Calculated properties

Al on Ti's site in Sr2Ti3O8 [C2/m] (site 2a at 0 0 0) was studied in HSE06, where its transition level above valence band (+1/-1) equals 1.30 eV and its transition level below conduction band (+1/-1) equals 3.20 eV. Cl_S in CuAgS [Pnma, #62] was studied in r2SCAN with HSE06 band edges, where its transition level above valence band (+1/-1) equals 0.88 eV and its transition level below conduction band (+1/-1) equals 0.34 eV. O vacancy in SrY2O4 [Fd-3m] was studied in DD-RSH-CAM (remark: further charges may be stable), where its transition level above valence band (+2/+1) equals 3.71 eV, its transition level below conduction band (+2/+1) equals 3.13 eV, its transition level above valence band (+1/0) equals 5.03 eV and its transition level below conduction band (+1/0) equals 1.81 eV. Within HSE06, Hf on Si's site next to a vacancy of Si in beta-Si3N4 [P63/m] (remark: Hf_Si–v_Si(0) can rearrange into a lower defect; the host may rearrange around Hf_Si–v_Si(0); the host may rearrange around Hf_Si–v_Si(-1); Hf_Si–v_Si can rearrange into a lower defect) is found to have a transition level above valence band (0/-1) of 1.50 eV and a transition level below conduction band (0/-1) of 4.28 eV. Within r2SCAN+rVV10 with HSE06 band edges, Vac_S in Ge3SeS2 [P2_1/m, #11] (on the 2e position, fractional coordinates 0.73, 0.25, 0.95) (remark: further charges may be stable) is found to have a transition level above valence band (+2/0) of 0.30 eV, a transition level below conduction band (+2/0) of 0.60 eV, a transition level above valence band (0/-1) of 0.49 eV, a transition level below conduction band (0/-1) of 0.41 eV, a transition level above valence band (-1/-2) of 0.56 eV and a transition level below conduction band (-1/-2) of 0.34 eV. The Mg_In–Zr_In center in bixbyite In2O3 was studied in HSE06, where its transition level above valence band (+1/0) equals 0.41 eV and its transition level below conduction band (+1/0) equals 2.19 eV. La_Sr in Sr3GeO [Pnma, #62] (direct coordinates 0.01 0.25 0.06, Wyckoff symbol 4c) was studied in HSE06, where its transition level above valence band (+1/0) equals 0.73 eV and its transition level below conduction band (+1/0) equals 0.00 eV. Within DD-RSH-CAM, Mg_Al in rhombohedral Al4C3 (direct coordinates 0 0 0.29, Wyckoff symbol 6c) is found to have a transition level above valence band (0/-1) of 0.09 eV and a transition level below conduction band (0/-1) of 2.22 eV. Se vacancy in LaBi3Se6 [P21/m] (site 2e at 0.57 0.25 0.4) was studied in DD-RSH-CAM (remark: further charges may be stable), where its transition level above valence band (+2/0) equals 0.76 eV, its transition level below conduction band (+2/0) equals 0.83 eV, its transition level above valence band (0/-2) equals 1.29 eV and its transition level below conduction band (0/-2) equals 0.30 eV. Within r2SCAN+rVV10 with HSE06 band edges, Dy_Hg in cinnabar (HgS) [P3_221, #154] (remark: 4f levels left out) is found to have a transition level above valence band (+1/-1) of 2.01 eV and a transition level below conduction band (+1/-1) of 0.20 eV. Within HSE06, Te_Sc in Sc6TeO12 [R-3, #148] is found to have a transition level above valence band (+3/+1) of 2.08 eV and a transition level below conduction band (+3/+1) of 3.32 eV. Vac_Se in Sb4Se3S3 [Pmc2_1, #26] (site at 0 0.05 0.69, multiplicity 2, Wyckoff letter a) was studied in DD-RSH-CAM (remark: further charges may be stable), where its transition level above valence band (+2/0) equals 1.06 eV and its transition level below conduction band (+2/0) equals 0.37 eV. Within HSE06, Cl_O in brannerite-type V2ZnO6 (on the 4i (0.35, 0, 0.89) site) is found to have a transition level above valence band (+1/0) of 2.10 eV and a transition level below conduction band (+1/0) of 1.72 eV. Within DD-RSH-CAM, H_i in Zn4CdSe5 [R3m, #160] is found to have a transition level above valence band (+1/-1) of 1.79 eV and a transition level below conduction band (+1/-1) of 0.67 eV. Fe_i in molybdenite (MoS2) [P6_3/mmc, #194] was studied in r2SCAN+rVV10 with HSE06 band edges, where its transition level above valence band (-1/-2) equals 1.38 eV and its transition level below conduction band (-1/-2) equals 0.10 eV. Within HSE06, Vac_O in Sn2O5S [P-42_1c, #114] (on the 8e position, fractional coordinates 0.16, 0.72, 0.01) (remark: further charges may be stable; From another starting structure this defect rearranged the whole cell, so a lower form exists, its energies are upper limits, and its levels may be wrong) is found to have a transition level above valence band (+2/0) of 0.74 eV and a transition level below conduction band (+2/0) of 3.85 eV.